DFT results

ordered Ga0.75Al0.25Sb in Cm by DFT (PBE) -> calculated bandgap energy 0.16 eV
PbCdSn2S4 (lead cadmium tin sulfide) in C2/m, (100) plane strained biaxially by -0.75% by DFT-LDA -> calculated bandgap energy 0.27 eV
CCr4N3 in Pmmm by DFT (PBEsol) -> calculated bandgap energy 0.00 eV
O5SSr2 in C2/m by r2SCAN meta-GGA -> calculated bandgap energy 3.50 eV
WBiI (tungsten bismuth iodide) in P-6m2, at p = 1 GPa by rev-vdW-DF2 -> calculated bandgap energy 0.00 eV
Ni2AuAlSb2 in R3m, -2.4% biaxial strain in the (0001) plane by DFT (PBEsol) -> calculated bandgap energy 0.00 eV
PdRuSi in P-62m, on the lattice of PdNiSi by DFT (PBEsol) -> calculated bandgap energy 0.00 eV
Al3BGa2N6 in P31m, (0001) plane strained biaxially by +2% by SCAN -> calculated bandgap energy 3.41 eV